DFT results

P6/mmm LaZn5(10-10) on Pmc21 AlInN2(010) [wurtzite (10-10)] | r2SCAN+rVV10 (remark: this method failed a lab check: work of separation) | work of separation: 2.75 J/m²
NiTiO3(10-11)/Ba2HfS4(001) interface | r2SCAN+rVV10 | work of separation: 0.98 J/m² | shortest distance across: 2.37 Å | interface dipole: 1.58 eV
Pt(111)/CdF2(110) interface | r2SCAN+rVV10 (remark: this method failed a lab check: a work of adhesion's change between two substrates) | work of separation: 0.98 J/m² | work of adhesion (at most twice the metal's surface energy): 0.98 J/m² | contact angle: 122 degrees
P21/c MoO2(10-1) on I-42d AgAlTe2(101) | r2SCAN+rVV10 (remark: this method failed a lab check: work of separation) | work of separation: 1.08 J/m²
Y5Ge3(0001)/PdTe(0001) interface | r2SCAN+rVV10 | work of separation: 3.14 J/m² | shortest distance across: 2.42 Å | contact potential: -2.29 eV
Y2C3(100)/CaZrO3(010) interface | r2SCAN+rVV10 (remark: this method failed a lab check: work of separation) | work of separation: 1.90 J/m²
I4/mcm Mo5Si3(110) on I-42d CdSnAs2(110) | r2SCAN+rVV10 (remark: this method failed a lab check: work of separation) | work of separation: 2.50 J/m²
Rh(111)/Bi(0001) interface | r2SCAN+rVV10 | work of separation: 1.72 J/m² | shortest distance across: 2.77 Å | contact potential: 1.17 eV
R-3m KYS2(10-14) on I-42d MgSiAs2(001) | r2SCAN+rVV10 | work of separation: 0.76 J/m² | shortest distance across: 2.28 Å | interface dipole: -1.47 eV
Fm-3m AgCl(100) on Pnma Sb2S3(100) | r2SCAN+rVV10 | work of separation: 0.42 J/m² | shortest distance across: 2.61 Å | interface dipole: 0.68 eV
P21/m V2O5(001) on P21/c NdCuS2(001) | r2SCAN+rVV10 | work of separation: 0.80 J/m² | shortest distance across: 2.35 Å | interface dipole: 2.05 eV
TiN(001)/Nb-terminated Nb2AlC(0001) interface | r2SCAN+rVV10 | work of separation: 2.99 J/m² | work of adhesion (at most twice the metal's surface energy): 2.99 J/m² | contact angle: 47 degrees | spacing: 2.20 Å
TbAs(100)/Mo2GaC(10-12) interface | r2SCAN+rVV10 | work of separation: 1.79 J/m² | shortest distance across: 2.70 Å | contact potential: -0.03 eV
PtCoO2(0001)/Zr(0001) interface | r2SCAN+rVV10 | work of separation: 7.15 J/m² | shortest distance across: 2.50 Å | contact potential: 0.93 eV
YScO3(100)/GdTaO4(001) interface | r2SCAN+rVV10 | work of separation: 1.72 J/m² | shortest distance across: 2.17 Å | interface dipole: -0.55 eV
Ge(110)/AlInAs2(112) [zincblende (110)] interface, fit 2 | r2SCAN+rVV10 | work of separation: 1.88 J/m² | shortest distance across: 2.47 Å | interface dipole: 0.22 eV
Pt2Ge(10-10)/TeO2(101) interface | r2SCAN+rVV10 (remark: this method failed a lab check: work of separation) | work of separation: 0.86 J/m²
Pb(111)/Zr-terminated Zr2SnC(0001) interface | r2SCAN+rVV10 | work of separation: 2.89 J/m² | work of adhesion (at most twice the metal's surface energy): 0.93 J/m² | contact angle: 0 degrees | spacing: 2.56 Å
Pd4Se(001)/LaSb(100) interface | r2SCAN+rVV10 | work of separation: 2.39 J/m² | shortest distance across: 2.53 Å | contact potential: 0.84 eV
tetragonal YSi2(001)/Mo3Si(100) interface | r2SCAN+rVV10 | work of separation: 3.82 J/m² | shortest distance across: 2.36 Å | contact potential: 0.45 eV
Cu(111) on TiN(110) (rock salt structure) | r2SCAN+rVV10 | work of separation: 2.67 J/m² | work of adhesion (at most twice the metal's surface energy): 2.67 J/m² | contact angle: 64 degrees | spacing: 2.13 Å
Ta2O5(100)/WS2(0001) interface | r2SCAN+rVV10 | work of separation: 0.38 J/m² | shortest distance across: 2.96 Å | interface dipole: 0.13 eV
Pd(001)/diamond-type C(110) interface | r2SCAN+rVV10 (remark: this method failed its lab check) | work of separation: 4.24 J/m² | work of adhesion (at most twice the metal's surface energy): 4.20 J/m² | contact angle: 0 degrees; vs measured: Pd on C (graphite): work of adhesion 2.5 J/m² (1833 K, liquid metal, contact angle)
Ga(100)/V2C(010) interface | r2SCAN+rVV10 | work of separation: 3.26 J/m² | shortest distance across: 2.05 Å | contact potential: 0.79 eV